First-principles data

crystal	space group	theory	crystallographic density Dx [g/cc]	formation energy with respect to competing phases [meV/atom]	cohesion energy [eV/atom]
Tl2BiClF4	P4/mmm	r²SCAN+rVV10	7.68	20	3.62